DFT results

| Formula | Space group | Case | Theory | Remark | Result |
|---|---|---|---|---|---|
| YNi₃ZnAl | No. 10 | on the lattice of CaNi3ZnAl | hybrid DFT (HSE06) | - | density of states within about 0.2 eV of the Fermi level 0.466 states/eV per atom |
| Si₅CGe₄ | No. 119 | at 12 GPa | DFT (r2SCAN) | - | density of states within about 0.2 eV of the Fermi level 0.040 states/eV per atom |
| La₂CaAl | No. 123 | - | DFT (r2SCAN) | - | density of states within about 0.2 eV of the Fermi level 1.372 states/eV per atom; mean Fermi velocity 2.297 10⁵ m/s; Drude plasma energy (in the basal plane) 2.725 eV; resistivity times mean free path, ρλ (mean over directions) 18.68 10⁻¹⁶ Ω m²; resistivity times mean free path, ρλ (in the basal plane) 18.64 10⁻¹⁶ Ω m²; resistivity times mean free path, ρλ (along c) 18.78 10⁻¹⁶ Ω m² |
| Cs2Nb2TeSSe4 | P1 | - | r2SCAN-L | - | density of states within about 0.2 eV of the Fermi level 0.283 states/eV per atom |
| HfMoN₂ | No. 59 | - | hybrid DFT (HSE06) | - | density of states within about 0.2 eV of the Fermi level 0.407 states/eV per atom |
| AuSbSe₂ | No. 166 | - | DFT (LDA) | - | density of states within about 0.2 eV of the Fermi level 0.329 states/eV per atom; mean Fermi velocity 8.274 10⁵ m/s |
| La2Zr3Zn2 | R3m | - | DFT (r2SCAN) | - | density of states within about 0.2 eV of the Fermi level 0.727 states/eV per atom |
| BaSrCa2Pt | P4/mmm | - | PBEsol+SOC | - | density of states within about 0.2 eV of the Fermi level 0.762 states/eV per atom |
| TiMoS₃Se | No. 8 | on the lattice of TiZrS3Se | optB88-vdW | - | density of states within about 0.2 eV of the Fermi level 0.545 states/eV per atom; spin polarisation near the Fermi level 46.63 %; largest spin moment on one atom 1.405 μB |
| InB₃PSb₃ | No. 25 | - | OFR2 | - | density of states within about 0.2 eV of the Fermi level 0.258 states/eV per atom |
| HfInSe₂ | No. 166 | - | DFT (LDA) | - | density of states within about 0.2 eV of the Fermi level 0.467 states/eV per atom; mean Fermi velocity 5.510 10⁵ m/s |
| ZnAsTe | No. 31 | on the lattice of CoAsTe | SG4 | - | density of states within about 0.2 eV of the Fermi level 0.383 states/eV per atom |
| LiAgIn₂ | No. 225 | - | r2SCAN+SOC | - | density of states within about 0.2 eV of the Fermi level 0.277 states/eV per atom; mean Fermi velocity 12.91 10⁵ m/s |
| A15 Nb₃Sn | No. 223 | +1.6% uniaxial strain along [001], other dimensions held | r2SCAN-L | - | density of states within about 0.2 eV of the Fermi level 1.370 states/eV per atom |
| TiIr | Cmmm | +1.5% biaxial strain in the (001) plane, other dimensions held | MS2 | - | density of states within about 0.2 eV of the Fermi level 0.655 states/eV per atom; mean Fermi velocity 3.491 10⁵ m/s |
| Mo2GaC MAX phase | P63/mmc | - | hybrid DFT (HSE06) | - | density of states within about 0.2 eV of the Fermi level 0.455 states/eV per atom |
| TaPt₂ | No. 71 | at 12 GPa | DFT-PBEsol | - | density of states within about 0.2 eV of the Fermi level 0.475 states/eV per atom; mean Fermi velocity 6.593 10⁵ m/s |
| PtB | No. 141 | - | r2SCAN-L | - | density of states within about 0.2 eV of the Fermi level 0.339 states/eV per atom |
| Ti₃Si₄ | No. 139 | - | optPBE-vdW | - | density of states within about 0.2 eV of the Fermi level 0.975 states/eV per atom |
| Ag₃Ga | No. 221 | - | OFR2 | - | density of states within about 0.2 eV of the Fermi level 0.318 states/eV per atom; mean Fermi velocity 11.16 10⁵ m/s |
| Ga₂NAs | No. 156 | -0.5% biaxial strain in the (0001) plane | rMS-RPBEl | - | density of states within about 0.2 eV of the Fermi level 0.138 states/eV per atom; energy relative to the unstrained cell 0.268 meV/atom; mean in-plane stress, positive in tension -0.620 GPa |
| KAlO₃ | No. 99 | - | DFT-PBEsol | - | density of states within about 0.2 eV of the Fermi level 1.452 states/eV per atom; Drude plasma energy (mean over directions) 2.633 eV; Drude plasma energy (in the basal plane) 3.214 eV; Drude plasma energy (along c) 0.372 eV; resistivity times mean free path, ρλ (mean over directions) 12.86 10⁻¹⁶ Ω m²; resistivity times mean free path, ρλ (in the basal plane) 8.823 10⁻¹⁶ Ω m² |
| MoAuZn | P4mm | - | HISS+SOC | - | density of states within about 0.2 eV of the Fermi level 0.484 states/eV per atom |
| YPt₂In | No. 225 | on the lattice of ScPt2In | DFT (r2SCAN) | - | density of states within about 0.2 eV of the Fermi level 0.392 states/eV per atom; mean Fermi velocity 8.875 10⁵ m/s |
| GeSi | No. 45 | - | optB88-vdW | - | density of states within about 0.2 eV of the Fermi level 0.131 states/eV per atom |
| Hf₂Se₃Te | No. 156 | -2.25% uniaxial strain along [1-100] | DFT (r2SCAN) | - | density of states within about 0.2 eV of the Fermi level 0.152 states/eV per atom |
| Ta₄ZnC₂S | No. 187 | - | SG4 | - | density of states within about 0.2 eV of the Fermi level 0.438 states/eV per atom |
| ZrNbVN₃ | No. 8 | on the lattice of TaNbVN3 | HSE12s | - | density of states within about 0.2 eV of the Fermi level 0.443 states/eV per atom |
| VW₂ | No. 12 | - | hybrid DFT (HSE06) | - | density of states within about 0.2 eV of the Fermi level 0.443 states/eV per atom |
| Zr₃Rh₂In₃ | No. 189 | - | MS2 | - | density of states within about 0.2 eV of the Fermi level 0.426 states/eV per atom |
| Zr2SnN | R-3m | - | mBEEF | - | density of states within about 0.2 eV of the Fermi level 0.457 states/eV per atom; mean Fermi velocity 6.081 10⁵ m/s |
| PtNi5 | P-6m2 | - | MS-B86bl | doubtful: the cell isn't fully relaxed | density of states within about 0.2 eV of the Fermi level 1.143 states/eV per atom; spin polarisation near the Fermi level -69.85 %; largest spin moment on one atom 0.851 μB |